Task: estimate the HSE06 hybrid DFT result for the (11-20) surface of wurtzite BeTe (space group P63mc) (4.0 Å film).
Answer: ionisation energy 6.48 eV

Task: estimate the GGA-PBE result for an orthorhombic ordered Ba₃Si₀.₅Ge₀.₅I₂(010) slab (space group #43) (t_film = 3.6 Å).
Answer: ionisation energy 2.59 eV

Task: estimate the rSCAN result for a freestanding sheet of 2H-tungsten ditelluride (N = 3 layers).
Answer: ionisation energy 4.79 eV

Q: What does GGA-PBE give for a (112̄0)-cut slab of yttrium orthoaluminate (~11 Å thick, indexed on the ordered crystal's axes, outermost O replaced by Se)?
A: The ionisation energy is 6.97 eV.